We ran r²SCAN+rVV10 on the reaction B-O-H* + GaMe3 → B-O-GaMe2* + CH4 (next cycle's ligand exchange; following O-H* + BCl3 → O-BCl2* + HCl and then O-BCl2* + H2O → O-BCl(OH)* + HCl and then O-BCl(OH)* + H2O → O-B(OH)2* + HCl; the grafted B is bonded to one O of the surface) on (101)-oriented alpha-cristobalite SiO2 with a silanol number of 4.9 OH/nm2 (all single silanols) (slab area 1.63 nm² per cell) (remark: this method missed its lab check on barriers) and found that its transition-state energy above the adsorbed reactants is 0.95 eV, its TS energy relative to isolated reactants is 0.09 eV, its backward activation energy from the adsorbed product complex is 1.47 eV and its maximum rise in energy from any state to a later one on the full reaction and desorption profile is 0.95 eV.
When an In atom (neighbours O at 2.02, 2.14, 2.19, 2.22 and 2.26 Å; nearest metal In at 3.18 Å) in amorphous indium-gallium oxide (3:1 In:Ga) (pristine structure from quench run 6) is calculated with HSE06 ΔSCF on r²SCAN geometries (remark: not checked against measurements; a learned potential made the glass), the In 3d core-level binding energy shift relative to the In average in the defect-free film is 0.34 eV.
We ran HISS on Al on Si's site near the interface of Si3N4 on the polar faces of Al0.25Ga0.75N (2.6 Å into the amorphous Si3N4 from interface 1, the metal face, (0001), of Al0.25Ga0.75N against Si3N4, at a site bonded to 4 N, Fermi level at the VBM of Al0.25Ga0.75N, against fcc Al and Si) (remark: one site in one model; the defect moves or rebonds away from this site; a hybrid's energy for a metal is a doubtful reference; not checked against measurements) and found that its defect formation energy in charge state 0 is 1.77 eV and its defect formation energy in charge state -1 is 3.07 eV.
When a surface O atom (bonded to 2 Hf, and to Si of the adsorbate; 0.4 Å below the adsorbate-free surface's top heavy atom) beside reacted SiMe3Cl (split into C3H9Si (on O) and Cl (on Hf)) on HfO2 (amorphous, bare surface) (coverage = 0.84/nm2) is calculated with PBEsol ΔSCF on r²SCAN+rVV10 geometries (remark: its lab check passed, but had no case like this; one small patch, and a learned potential made the glass; other products may be lower), the O 1s BE (vs. E_vac of the adsorbate-free surface, one-point calibration to experiment) is 536.33 eV and the O 1s core-level shift with respect to the substrate line is 0.55 eV.
When the reaction Mg* + 2 F* + Htfac(g) → Mg vacancy + MgF(tfac)(g) + HF(g) (tfac = trifluoroacetylacetonate) at a top Mg atom (originally bonded to 5 F) on (110) MgF2 surface (1.58 nm^2 surface supercell) is calculated with r²SCAN+rVV10 (remark: this method missed its lab check on which materials etch), the overall ΔE per removed atom is 5.35 eV.
We ran ωB97M-V/SMD//B3LYP-D4 on transition state 3 for the OH⁻-mediated scission of the Si–Si bond in SiF3–SiH(SiH3)2 (model cluster for Si) in water (3 further explicit waters, etchant at 1 mol/L, associative path; at this point: H transfer) and found that its intrinsic atomic orbital partial charge on the central silicon atom is 2.10 e and its net atomic charge of the leaving Si from IAO population analysis is -0.43 e.
When the (Cl_{C} + Al_{Si}) complex in 4H-SiC (4H polytype, charge -1, spin 1/2, on the hexagonal site of C and the quasi-cubic site of Si, about C1 symmetry, nucleus: Si with 3 C at 1.83 to 1.84 Å, 1 Cl at 2.47 Å and 1 Si at 2.63 Å, with the most spin) is calculated with DD-PBE0 on HSE06 geometries (remark: the isotropic part lacks core polarization), the isotropic hyperfine constant a(²⁹Si) is -120 MHz and the anisotropic ²⁹Si hyperfine constant b (A∥ = a + 2b) is -43.8 MHz.
When the aqueous complexation reaction [Ti(C2O4)2(OH)2]²⁻ + C2H2O4 = [Ti(C2O4)3]²⁻ + 2 H2O (ligand, in any protonation state: oxalate) is calculated with ωB97M-V/C-PCM//B3LYP-D4 with no outer waters (remark: not checked against measurements, and ωB97M-V/SMD's mean absolute error on binding constants is 9.3 log units), the log K at 25 °C is 7.9.
We ran r²SCAN+rVV10 on Au single atom on free-standing 1L 1H-MoS2 with an opposite-face S divacancy at minimum separation, at 4% biaxial tensile strain (at the transition state for crossing the sheet) and found that its out-of-plane distance from the center plane of the sheet is 0.00 Å, its Q_B(Au) is -0.71 e, its Hirshfeld-partitioned spin magnetization on Au is 0.01 Bohr magnetons, its total spin moment M_tot is 1 Bohr magnetons, its nearest-neighbor Au–Mo distance is 2.40 Å and its energy required to deform the sheet is 2.10 eV.
When one impact of a neutral 25 eV H atom on initially clean buckled-dimer Si(100)-p(2×2) with 10.2 Cl atoms added per nm² (0° incidence (along the normal), aimed 0.1 Å from the top Si atom, passing an Cl 1.0 Å above the top at 1.85 Å and an Si at the top at 0.10 Å, slab temperature 0 K, depths from the uppermost host atom, positive into the slab) is calculated with r²SCAN molecular dynamics (remark: the pseudopotentials make the closest collision's repulsion too low; one trajectory, not a mean), the projectile depth position (t = 5.5 fs) is -0.99 Å, the projectile depth position (t = 6.6 fs) is -1.57 Å, the projectile depth position (t = 7.5 fs) is -2.14 Å, the projectile depth position (t = 8.5 fs) is -2.71 Å and the projectile depth position (t = 9.5 fs) is -3.29 Å.
We ran r²SCAN+rVV10 on Ta(NtBu)(NEt2)3 adsorbed on hydroxylated β-Ga2O3(010), with 5.8 terminal OH and 5.8 bridging OH per nm² (molecular adsorption, coverage 0.49 nm⁻²) (remark: at best metastable, as a reacted form is lower in r2SCAN+rVV10) and found that its min. d(Ta–O), adsorbate Ta to surface O is 2.44 Å, its shortest H-bond distance r(H···N), surface O-H donor is 1.87 Å, its largest Ta-N bond length change, adsorbed minus free molecule is 0.047 Å and its largest C-N bond length change, adsorbed minus free molecule is 0.018 Å.
When Zn/Ti co-substituted AlN in the layered hexagonal phase, kept flat, with cation-site fractions of 16.7% and 16.7%, respectively (epitaxially strained to the (0001) plane of the wurtzite phase at -3% biaxial strain, single Al32Zn8Ti8N48 SQS) is calculated with HSE06 on r²SCAN+rVV10 geometries (remark: this method missed its lab check), the theoretical energy band gap (counting any defect levels) is 1.92 eV.
We ran PBEsol on rescaled r²SCAN geometries on interstitial O in HfB2 (space group P6/mmm) (under 1 bar each of H2O and H2, if no compound forms) (remark: not checked against measurements) and found that its log₁₀ solubility of O (O/host atomic ratio) at 100 °C is -61.1, its log₁₀ solubility of O (O/host atomic ratio) at 400 °C is -35.0 and its log₁₀ solubility of O (O/host atomic ratio) at 800 °C is -22.7.
When an extra W atom in amorphous SiO2 of ordinary density, built by bond switching (charge +1, Fermi level at mid-gap, mean over cells' lowest sites) is calculated with DD-PBE0 on r²SCAN geometries (remark: not checked against measurements; the glass is a bond-switching model; this method may prefer other sites), the incorporation energy relative to an isolated W atom is -1.80 eV.
When the Sb_{i} defect in tetragonal TiTaN2 (space group I4_1/amd) (atomically ordered alloy) is calculated with RPBE on r²SCAN geometries (remark: not checked against measurements; it pushes an atom of N off its site), the heat of solution of Sb from bulk antimony is 11.92 eV.
When an ordered monolayer of the carboxylic acid C8H8O2 (R-COOH → RCOO* + ½ H2, R = benzyl) on bare Co(0001) is calculated with BEEF-vdW on rev-vdW-DF2 geometries (remark: this kind of calculation missed its lab check), the surface coverage that minimizes the energy per molecule (out of 3.17, 3.81 and 4.76) is 3.17 molecules/nm².